DFT results

Within HSE06, Ti3Cu2Pd (space group P4/mmm) (at the lattice parameters of Ti3Ir2Pd) is found to have a theoretical VBM–CBM gap of 0.0 eV.
ordered Sn0.25Ge0.375Si0.375 (space group Cm) was studied in optB88-vdW (remark: doubtful: it includes the strain energy of another functional's geometry), where its enthalpy of formation equals 0.1 eV atom⁻¹.
Sr2PdPtPb6 (space group Amm2) was studied in PBEsol (remark: without LO-TO splitting), where its maximum zone-center phonon frequency (no LO-TO splitting) equals 168 cm-1.
Within LDA, Pt2Cu2AsPS4 (space group Cm) (at 12 GPa) is found to have an average DOS within approximately ±0.2 eV of the Fermi level of 0.045 states/eV per atom.